With RPBE on r²SCAN geometries, we obtain for Pd impurity in NiSi2 (space group Fm-3m, No. 225) (chemical potentials bounded by the elemental phases or spontaneous vacancy formation, competing compounds not considered) (remark: the same calculation in r2SCAN missed its lab check; may not be converged with the cell's size; this route is in doubt) an equilibrium activation energy Q for diffusion via Si vacancies in the Ni-rich limit, measured from its lowest-energy site of 1.73 eV and an equilibrium activation energy for diffusion by the Si vacancy mechanism, relative to its most stable site (Si-rich limit) of 2.20 eV.
With DFT (r2SCAN), we obtain for Ge impurity in IrSi (space group Pnma, No. 62) (chemical potentials bounded by the elemental phases or spontaneous vacancy formation, competing compounds not considered) (remark: this method missed its lab check) an equilibrium activation energy Q for diffusion via Si vacancies in the Ir-rich limit, measured from its lowest-energy site of 3.29 eV and an equilibrium activation energy for diffusion by the Si vacancy mechanism, relative to its most stable site (Si-rich limit) of 4.82 eV.